Crystal; Space group; Case; Functional; Remark; Result
Mn2Cr3GaS8; R-3m, rhombohedral; -; PBEsol; -; computed ε(lowest unoccupied) − ε(highest occupied) 0.000 eV
TaNb2P3; Cm, monoclinic; -; HSE06; -; computed ε(lowest unoccupied) − ε(highest occupied) 0.000 eV
BaAu2P4; Fddd; Pb substituting for P, 1 in 16; HSE06; -; computed ε(lowest unoccupied) − ε(highest occupied) 0.000 eV
InGaAlSb3; P3m1; Si substituting for Al (site 2 of 2), 12.5% Si; PBEsol; -; computed ε(lowest unoccupied) − ε(highest occupied) 0.000 eV
Ba2OsHO6; Cm, monoclinic; neutral O vacancy (V(O)) (site 4 of 5), supercell size: 30 atoms; HSE06; not the ground state; "computed ε(lowest unoccupied) − ε(highest occupied) 1.240 eV; net magnetic moment of the simulation cell (spin only) 5 μB; largest on-site spin moment 1.246 μB"
Hf3SnSe8; P2/m, monoclinic; -; r2SCAN+rVV10; -; computed ε(lowest unoccupied) − ε(highest occupied) 0.109 eV
LMP; Cmcm, orthorhombic; Fe-on-Mn substitution (Fe(Mn)), 1 of 4 replaced; HSE06; not the ground state; "computed ε(lowest unoccupied) − ε(highest occupied) 4.178 eV; net magnetic moment of the simulation cell (spin only) 19 μB; largest on-site spin moment 4.606 μB"
SnGeBi2Te5; R3m, rhombohedral; S-on-Te substitution (S(Te)) (next to 6 Bi), 1 of 20 replaced; optB88-vdW; -; computed ε(lowest unoccupied) − ε(highest occupied) 0.150 eV
ordered In0.375Ga0.375Al0.25Sb; Cm, monoclinic; Si-on-Ga substitution (Si(Ga)) (site 1 of 3), 1 of 9 replaced; HSE06; -; computed ε(lowest unoccupied) − ε(highest occupied) 0.000 eV
ordered Si0.5Sn0.5; P3m1, trigonal; Bi-on-Sn substitution (Bi(Sn)) (site 1 of 4), 1 of 16 replaced; SCAN+rVV10; -; computed ε(lowest unoccupied) − ε(highest occupied) 0.000 eV
LiScPdSn; F-43m, cubic; neutral Sn vacancy (V(Sn)), supercell size: 32 atoms; M06-SX; -; computed ε(lowest unoccupied) − ε(highest occupied) 0.056 eV
Cu2CdGeTe4; I-42m; Re substituting for Cd, 1 in 4; HSE06; doubtful: the moment doesn't fit the electron count, so bands are partly filled on this k-mesh; "computed ε(lowest unoccupied) − ε(highest occupied) 0.000 eV; net magnetic moment of the simulation cell (spin only) 1.509 μB; largest on-site spin moment 1.003 μB"
ordered YIn0.5Al0.5N2; Pm, monoclinic; neutral Y vacancy (V(Y)) (site 1 of 2), supercell size: 32 atoms; HSEsol; -; "computed ε(lowest unoccupied) − ε(highest occupied) 0.802 eV; net magnetic moment of the simulation cell (spin only) 3 μB; largest on-site spin moment 0.529 μB"
In2NP; P3m1, trigonal; Si-on-In substitution (Si(In)) (site 2 of 6), 1 of 18 replaced; HSE06; -; computed ε(lowest unoccupied) − ε(highest occupied) 0.000 eV
GeSi5; C222, orthorhombic; neutral Si vacancy (V(Si)) (site 2 of 7), supercell size: 48 atoms; PBEsol; doubtful: it relaxed to a cell whose proportions differ from the given one's by over 8%; computed ε(lowest unoccupied) − ε(highest occupied) 0.000 eV
CsNa2Bi; R-3m, rhombohedral; -; PBEsol; -; computed ε(lowest unoccupied) − ε(highest occupied) 0.000 eV
Pb5Sn2S5Se2; Cm; -; PBEsol; -; computed ε(lowest unoccupied) − ε(highest occupied) 0.036 eV
B-Ta2O5; C2/c; Ga substituting for Ta, 12.5% Ga; PBEsol; -; computed ε(lowest unoccupied) − ε(highest occupied) 0.020 eV
Cu4Hg2Sn2Te7I; P1, triclinic; intermediate pair configuration; LDA; -; computed ε(lowest unoccupied) − ε(highest occupied) 0.000 eV
BiSbTe; Pnma, orthorhombic; Sn-on-Sb substitution (Sn(Sb)), 1 of 8 replaced; HSE06; -; computed ε(lowest unoccupied) − ε(highest occupied) 0.000 eV
Ag3NbSe2Te2; Cmm2, orthorhombic; Zn-on-Ag substitution (Zn(Ag)) (site 2 of 2), 1 of 12 replaced; revPBE0; -; "computed ε(lowest unoccupied) − ε(highest occupied) 1.202 eV; net magnetic moment of the simulation cell (spin only) 1 μB; largest on-site spin moment 0.395 μB"
Rb2Ag4S3; C2/m; Pb substituting for Ag (8-fold site), 12.5% Pb; PBEsol+D3; -; computed ε(lowest unoccupied) − ε(highest occupied) 0.000 eV
β-ZnP2; P21/c; Re substituting for Zn (site 1 of 2), 1 in 8; LDA; -; computed ε(lowest unoccupied) − ε(highest occupied) 0.000 eV
In3Ga3PAs5; Pm, monoclinic; Ge-on-In substitution (Ge(In)) (next to 2 As and 2 P), 1 of 6 replaced; PBEsol; -; computed ε(lowest unoccupied) − ε(highest occupied) 0.000 eV
SrTlSCl; R3m, rhombohedral; N-on-S substitution (N(S)), 1 of 7 replaced; HISS; -; "computed ε(lowest unoccupied) − ε(highest occupied) 2.218 eV; net magnetic moment of the simulation cell (spin only) 1 μB"
NiCdF6; R-3, rhombohedral; Ag-on-Cd substitution (Ag(Cd)), 1 of 4 replaced; r2SCANh; -; "computed ε(lowest unoccupied) − ε(highest occupied) 0.000 eV; net magnetic moment of the simulation cell (spin only) 1 μB; largest on-site spin moment 0.716 μB"
stannite CZGSe; -; Pt-on-Cu substitution (Pt(Cu)), 1 of 8 replaced; r2SCAN; -; computed ε(lowest unoccupied) − ε(highest occupied) 0.000 eV
double perovskite Sr2LuBiO6; -; Hf-on-Lu substitution (Hf(Lu)), 1 of 4 replaced; HSE06; -; computed ε(lowest unoccupied) − ε(highest occupied) 0.000 eV
B3 beryllium selenide; -; Ir-on-Be substitution (Ir(Be)), 1 of 27 replaced; HSE06; -; "computed ε(lowest unoccupied) − ε(highest occupied) 1.331 eV; net magnetic moment of the simulation cell (spin only) 3 μB; largest on-site spin moment 1.552 μB"
Mn2CoAl; F-43m; -; AM05; doubtful: the moment doesn't fit the electron count, so bands are partly filled on this k-mesh; computed ε(lowest unoccupied) − ε(highest occupied) 0.000 eV
CsCuS; Cmcm, orthorhombic; P-on-S substitution (P(S)), 1 of 12 replaced; DD-RSH-CAM; -; "computed ε(lowest unoccupied) − ε(highest occupied) 2.603 eV; net magnetic moment of the simulation cell (spin only) 1 μB; largest on-site spin moment 0.348 μB"
NiAs-type magnesium telluride; -; Ge-on-Te substitution (Ge(Te)), 1 of 24 replaced; PBEsol; -; computed ε(lowest unoccupied) − ε(highest occupied) 0.223 eV